DFT results

DFT-LDA run on BaMgPtGe2 (#119), (100) surface, t_film = 6.6 Å finished: calculated bandgap = 0.00 eV
DFT (PBEsol) run on Sr3MgIn2 (P2/m) finished: bulk modulus B = 28 GPa
DFT (PBEsol) run on CeCuOTe (#129), (100) surface, t_film = 12.1 Å finished: density of states N(E) averaged over approximately E_F ± 0.2 eV = 1.689 states/eV per atom, spin polarization near the Fermi level = 96.13 %, maximum site-projected spin moment = 0.811 μB
r2SCAN meta-GGA run on Ru3Co (P63/mmc), (0001) surface, 4.2 Å film (remark: doubtful) finished: specific surface energy = 2.44 J m-2
r2SCAN+D3(BJ) run on Sr2Zn3InAl4 (P-4m2), neutral Zn vacancy (4-fold site), 30-atom cell finished: density of states N(E) averaged over approximately E_F ± 0.4 eV = 0.324 states/eV per atom
PET-MAD-S 1.6 (machine-learned potential) run on RuPd3Si3Ge (#6) finished: transverse acoustic velocity v_T in polycrystalline form = 2.786 km/s, Debye temperature from elastic constants = 378.8 K
r2SCAN+SOC run on BaPdAs (#187), (11-20) surface, t_film = 10.8 Å finished: specific surface energy = 0.86 J m-2
DFT-LDA run on Si2Se, neutral Si vacancy defect (VSi) (next to 4 Si) in a sheet, periodic cell with 24 atoms (remark: doubtful) finished: CBM depth below vacuum = 4.51 eV
PET-OMat-S (machine-learned potential) run on Hf4Co7Ge6 (#229), Co-site vanadium (6-fold site), site fraction 1/14 finished: ΔE_sub = 0.39 eV
HSE06 hybrid DFT run on LiCdPSe4 (#82), (100) surface, t_film = 15.4 Å finished: ionization potential (IP) = 6.50 eV
HSE06 hybrid DFT run on Cd3Zn3S4Se2 (#5) finished: calculated bandgap = 2.25 eV
r2SCAN meta-GGA run on Ca2YAu2AgIn3 (#38) finished: ΔH_f = -0.69 eV per atom
HSEsol run on Ti4CP2N (P-3m1), (11-20) surface, 7.8 Å film finished: calculated bandgap = 0.00 eV
DFT (PBEsol) run on Cu3AgGa4O8 (R-3m) (remark: doubtful) finished: relative permittivity ε_r (electronic contribution, averaged over directions) = 6.115, directionally averaged long-wavelength refractive index = 2.473
r2SCAN meta-GGA run on MgNi2AsO6 (#146), As-site Si (SiAs), site fraction 1/4 finished: ΔE_sub = -3.87 eV
r2SCAN meta-GGA run on Y2Rh2Au (#127) finished: ΔH_f = -0.85 eV per atom